DFT results

interstitial carbon just below the silicon-terminated (10-12) surface of NbSi2, 1.0 C nm⁻², minimum-energy site for 2.15 Å ≤ depth ≤ 4.3 Å by rev-vdW-DF2 → C height above the topmost atoms of the clean surface -4.58 Å, shortest C–Si distance 1.98 Å, Bader net atomic charge Q(C) -2.33 e
reaction Mo((CH3)3CN)2(N(CH3)2)2* → Mo(CH3C(CH2)(CH3)N)((CH3)3CN)(N(CH3)2)2* + H* on Mo(110) precovered with 9.1 O per nm², 1.75 nm² of surface per periodic cell by rev-vdW-DF2 (remark: this method missed its lab check on clean surfaces' barriers) → apparent activation energy relative to the gas-phase reactant -1.70 eV, change in apparent activation energy relative to the clean surface, both measured from the gas phase 2.22 eV